Simulation summary

a Ge dangling bond (backed by two Ge and one O) with added Cl near the interface of Al2O3 on Ge(001), 0.8 Å into the Ge from interface 1, the upper (001) face of Ge against Al2O3 by DFT-HSE06 (remark: one site in one model; shallow levels aren't counted; a lower structure may be missing) → stable charge across the gap of Ge 0.00 e
trivalent germanium defect (bonded to two Ge and one O) capped with Cl near the (001) Ge/SiO2 interface, depth in Ge = 0.6 Å, relative to interface 1 by DFT-HSE06 (remark: one site in one model; shallow levels aren't counted; a lower structure may be missing) → stable charge across the gap of Ge 0.00 e
an O vacancy near the interface of GeO2 on Ge(001), 0.1 Å into the amorphous GeO2 from interface 2, at a site bonded to 2 Ge by DFT-HSE06 (remark: one site in one model; shallow levels aren't counted) → stable charge across the gap of Ge 0.00 e